Simulation summary

| compound | symmetry | case | method | remark | semilocal EA [eV] | ionisation potential from a semi-local functional [eV] |
|---|---|---|---|---|---|---|
| rhombohedral GeAs$_{2}$Se$_{4}$(0001) | R$\bar{3}$m, rhombohedral | - | r²SCAN+rVV10 | - | 4.38 | 4.92 |
| MgPtO3 | R3c | (11-20) surface | DFT-r2SCAN | - | 5.39 | 7.00 |
| tetragonal Ga$_{2}$SiS(110) | I$\bar{4}$2d, tetragonal | - | r²SCAN+rVV10 | - | 3.74 | 5.42 |
| tetragonal ordered InSb$_{0.5}$P$_{0.5}$(110) | I$\bar{4}$2d, tetragonal | - | r²SCAN+rVV10 | - | 4.27 | 4.96 |
| monoclinic BaSn$_{2}$Cl$_{6}$(001) | C2/m, monoclinic | - | r²SCAN+rVV10 | - | 2.71 | 6.13 |
| tetragonal K$_{2}$BaTa$_{2}$O$_{7}$(001) | I4/mmm, tetragonal | - | r²SCAN+rVV10 | - | 1.75 | 4.33 |
| rhombohedral Tl$_{2}$PbCr$_{2}$O$_{8}$(0001) | R$\bar{3}$m, rhombohedral | - | r²SCAN+rVV10 | the crystal distorts in a learned potential | 3.79 | 5.93 |
| cubic Rb$_{3}$YF$_{6}$(110) | Fm$\bar{3}$m, cubic | - | r²SCAN+rVV10 | a learned potential puts a cut that couldn't be used 0.07 J/m² lower; the crystal distorts in a learned potential | 1.23 | 7.81 |